InRu4Mg5 (P4/mmm, No. 123)
functional: DFT-PBEsol
volume: 16.1 Å³ per atom

MnFe8Ni3 (Pmmm)
functional: DFT-PBEsol
density of states within about 0.4 eV of the Fermi level: 1.106 states/eV per atom
spin polarisation near the Fermi level: -31.80 %
largest spin moment on one atom: 2.922 μB

Au3Na2CsSb2 (R-3m, No. 166)
functional: DFT-PBEsol
volume: 27.4 Å³ per atom

Pt2CuAl (P2/m), +1% uniaxial strain along [001]
functional: DFT-PBEsol
volume: 14.0 Å³ per atom

δ-TiH2 (Fm-3m, No. 225)
functional: DFT-PBEsol
remark: doubtful: the cells may differ in a second way, such as a distortion that only some of them made, so their differences needn't come from the stated change; without LO-TO splitting
highest zone-center phonon: 1312 cm⁻¹

Cu3Sb (Pm-3m, No. 221)
functional: DFT-HSE06
formation energy: -0.01 eV per atom
observed: Cu3Sb (phase not stated): formation enthalpy -2.5 kcal/mol, or -0.0271 eV/atom (298 K)

Hf4PtSe6Te4 (P3m1)
functional: DFT (LDA)
remark: doubtful: it includes the strain energy of another functional's geometry
formation energy: -0.96 eV per atom

GaIn4PAs4 (Imm2, No. 44)
functional: PBEsol+D3(BJ)
remark: doubtful: it includes the strain energy of another functional's geometry
formation energy: -0.15 eV per atom

Ta2O5 (Pbam, No. 55), +1% uniaxial strain along [100]
functional: DFT-PBEsol
remark: doubtful
hole mass (harmonic mean over directions): 5.037 m_e

RhTa (Cmmm, No. 65)
functional: DFT-PBEsol
volume: 15.5 Å³ per atom

V (P63/mmc, No. 194)
functional: MS0
density of states within about 0.2 eV of the Fermi level: 1.596 states/eV per atom
mean Fermi velocity: 2.391 10⁵ m/s

Zn5Hg3S5Se3 (P3m1, No. 156), +1% biaxial strain in the (0001) plane, other dimensions held
functional: Stillinger-Weber (force field)
energy relative to the unstrained cell: 2.357 meV/atom
mean in-plane stress, positive in tension: 1.636 GPa

InZn2Ni (P63/mmc, No. 194), on the lattice of NiZn2Al
functional: DFT-r2SCAN
density of states within about 0.2 eV of the Fermi level: 0.225 states/eV per atom

Sc2TlRbTe4 (P-6m2, No. 187)
functional: DFT-r2SCAN
elastic constant C13: 21.03 GPa
elastic constant C33: 62.72 GPa
elastic constant C44: 20.71 GPa
Poisson's ratio (Hill average): 0.255
longitudinal speed of sound in a polycrystal: 3.304 km/s
transverse speed of sound in a polycrystal: 1.894 km/s

CaCoPd2Ga4 (R-3m), on the lattice of CaCoNi2Ga4
functional: DFT-r2SCAN
density of states within about 0.2 eV of the Fermi level: 0.459 states/eV per atom

C10H2I2O2S2 (P21/c, No. 14), at 4.5 GPa
functional: rVV10
lowest optical phonon at the zone centre (negative if imaginary): 11.05 cm⁻¹

InTe2 (P-3m1)
functional: HISS
volume: 29.8 Å³ per atom

Magnéli phase V8O15, +1.5% uniaxial strain along [010]
functional: r2SCAN+D3(BJ)
density of states within about 0.4 eV of the Fermi level: 0.400 states/eV per atom
spin polarisation near the Fermi level: 99.81 %
largest spin moment on one atom: 1.213 μB

Ba2Li6In (P-3m1), -1.5% uniaxial strain along [0001]
functional: PET-OMat-S (machine-learned potential)
volume: 28.6 Å³ per atom

SnMn2YSi (I4mm, No. 107), +1% uniaxial strain along [110]
functional: PBEsol+DMFT
theoretical band gap: 0.00 eV

AuCs3Ge4 (Pmmn, No. 59), +2.4% biaxial strain in the (001) plane, other dimensions held
functional: DFT-r2SCAN
theoretical band gap: 1.11 eV

AuNbN2 (R-3m)
functional: RPA@r2SCAN
formation energy: -0.28 eV per atom

SnCd2GeAs4 (I-42m, No. 121), +3% shear strain between [110] and [001]
functional: DFT-PBEsol
density of states within about 0.2 eV of the Fermi level: 0.112 states/eV per atom
energy relative to the unstrained cell: 2.388 meV/atom
shear stress: 0.954 GPa

Ni3Pt2B2 (C2/m, No. 12)
functional: PET-OMat-S (machine-learned potential)
formation energy: -0.23 eV per atom